formula, system, method, remark, result
"initially bare monoclinic HfO2(-111), then modified (O replaced by 2 Br: 3.1 per nm²)", "recoil ejection of HfBr from the surface, kick along the outward normal to the group HfBr as a whole with ligands that it shared with its neighbours, which has 4 Hf-O, 1 Hf-Br and 1 Br-Hf bonds to the surface and whose Hf lies 2.50 Å below the highest atom, 1.31 nm² cell at 0 K, one trajectory after a recoil of 27.44 eV, the departing fragment being the kicked atoms with any ligands that hung on them, less any that have broken away", r²SCAN molecular dynamics, -, sum of the atomic-sphere magnetic moments of the departing fragment at 101.82 fs 0.00 μB; sum of the atomic-sphere magnetic moments of the departing fragment at 123.02 fs 0.00 μB; sum of the atomic-sphere magnetic moments of the departing fragment at 148.61 fs 0.02 μB; sum of the atomic-sphere magnetic moments of the departing fragment at 177.53 fs 0.01 μB; sum of the atomic-sphere magnetic moments of the departing fragment at 210.26 fs 0.00 μB; sum of the atomic-sphere magnetic moments of the departing fragment at 239.96 fs 0.05 μB
"HCl-modified H-Si(111) (originally one H on each top Si, 2.6 HCl/nm² added)", "recoil ejection of Cl from the surface, kick along the outward normal to the Cl atom, which has 1 Cl-Si bond to the surface and is outermost, 1.15 nm² cell at 0 K, one trajectory after a recoil of 3.997 eV, the departing fragment being the kicked atoms with any ligands that hung on them, less any that have broken away", r²SCAN molecular dynamics, -, sum of the atomic-sphere magnetic moments of the departing fragment at 12.9 fs 0.00 μB; sum of the atomic-sphere magnetic moments of the departing fragment at 23.67 fs 0.00 μB; sum of the atomic-sphere magnetic moments of the departing fragment at 39.07 fs 0.00 μB; sum of the atomic-sphere magnetic moments of the departing fragment at 65.47 fs 0.00 μB; sum of the atomic-sphere magnetic moments of the departing fragment at 98.47 fs 0.06 μB; sum of the atomic-sphere magnetic moments of the departing fragment at 212.87 fs 0.07 μB
"initially bare TiN(100), with N replaced by 3 Cl at 5.6 per nm²", "recoil ejection of TiCl3 from the surface, 0.7788 eV recoil of TiCl₃ as a whole along the outward surface normal, 2 Ti-Cl bonds to the surface, Ti 1.39 Å below the highest atom, 0.71 nm² cell, 0 K, single trajectory, departing fragment = kicked atoms plus any ligands still attached, minus any atoms that broke away", r²SCAN molecular dynamics, "may be off, as the trajectory didn't conserve energy well", sum of the atomic-sphere magnetic moments of the departing fragment at 66.94 fs 0.00 μB; sum of the atomic-sphere magnetic moments of the departing fragment at 210.09 fs 0.00 μB; sum of the atomic-sphere magnetic moments of the departing fragment at 381.32 fs 0.00 μB; sum of the atomic-sphere magnetic moments of the departing fragment at 541.31 fs 0.00 μB